monoclinic CoRh3Sb4 in Pm, no. 6 by r²SCAN -> shortest Co–Sb bond length 2.61 angstrom, shortest Rh–Sb bond length 2.64 angstrom
triclinic C14H8Cl3N3O5Pb in P-1, no. 2 by r2SCAN+rVV10 -> shortest Pb–O bond length 2.42 angstrom
rhombohedral Nb2V3Ge in R-3m, no. 166 by r²SCAN -> distance between nearest vanadium atoms 2.46 angstrom, shortest V–Ge bond length 2.57 angstrom, shortest Nb–Ge bond length 2.89 angstrom
orthorhombic Ba2Ga5Ge3 in Ibam, no. 72 by r²SCAN -> shortest Ga–Ge bond length 2.60 angstrom, distance between nearest gallium atoms 2.66 angstrom, shortest Ba–Ga bond length 3.46 angstrom